Simulation summary

r²SCAN on r²SCAN+rVV10 geometries gives a surface Al atom (bonded to 5 O; 2.4 Å below the adsorbate-free surface's top heavy atom) beside intact adsorbed ZnEt2 on clean amorphous Al₂O₃ (coverage 0.90 per nm²) (remark: one small patch, and a learned potential made the glass; at best metastable, as a reacted form is lower; a bond of the surface opens) a Bader charge on Al in the ground state of 2.50 e and a Bader charge on core-ionised Al, counting the hole's positive charge of 2.92 e.